Simulation summary

OH-terminated α-Al2O3(1-102) with terminal and bridging OH densities of 4.1 and 4.1 nm⁻², respectively, surface Al atom (bonded to 5 O, and to O of the adsorbate; 1.6 Å below the adsorbate-free surface's top heavy atom) beside intact adsorbed EtOH, coverage = 0.82/nm2 by HSE06 ΔSCF on r2SCAN+rVV10 geometries (remark: its calibration, in a metal, may not carry over) => Al 2p3/2 core-level binding energy (CLBE, from the surface's pre-adsorption vacuum level, aligned to one measured peak) 79.18 eV
clean Al(111) surface, surface Al atom (bonded to 6 Al, and to Cl of the adsorbate; 0.3 Å above the adsorbate-free surface's top heavy atom) beside the adsorbed product of the step WCl5 → WCl4* + Cl*, coverage = 0.91/nm2 by RPBE ΔSCF on r2SCAN+rVV10 geometries (remark: its lab check passed, but had no case like this; the product may have lower forms) => binding energy of the Al 2p3/2 photoemission line (zero at the Fermi level, calibrated using one measured line) 73.03 eV, aluminum 2p3/2 core-electron binding energy shift (ΔCEBE) from the same level in the substrate 0.38 eV
bare AlN(10-10), surface Al atom (bonded to 3 N, and to N of the adsorbate; level with the adsorbate-free surface's top heavy atom; Al-N 1.80 to 1.89 Å, Al-adsorbate N 2.00 Å; one of 3 alike) beside reacted Ta(NMe2)5 (split into C8H24N4Ta (on Al and N) and C2H6N (on Al)), coverage 0.59 per nm² by HSE06 ΔSCF on r2SCAN+rVV10 geometries (remark: its lab check passed, but had no case like this; its calibration, in a metal, may not carry over; other products may be lower) => Al 2p3/2 core-level binding energy (CLBE, from the surface's pre-adsorption vacuum level, aligned to one measured peak) 77.59 eV
low-cristobalite SiO2 (101) facet terminated by single silanols at 4.9/nm², Al atom (bonded to 3 C, and to O of the surface) of intact adsorbed Al(tBu)3, coverage = 0.61/nm2 by PBEsol ΔSCF on r2SCAN+rVV10 geometries (remark: its lab check passed, but had no case like this; its calibration, in a metal, may not carry over) => Al 2p3/2 core-level binding energy (CLBE, from the surface's pre-adsorption vacuum level, aligned to one measured peak) 77.53 eV